We ran r²SCAN ΔSCF on r²SCAN+rVV10 geometries on a surface As atom (bonded to 2 Ga and As; 1.0 Å above the adsorbate-free surface's top heavy atom) beside reacted SF6 (split into F3S (with no bond to the surface) and 3 × F (on Ga)) on bare GaAs(110) (coverage 0.74 per nm²) (remark: its lab check passed, but had no case like this; its calibration, in a metal, may not carry over; other products may be lower) and found that its As 3d5/2 core-level binding energy (CLBE, from the surface's pre-adsorption vacuum level, aligned to one measured peak) is 45.98 eV.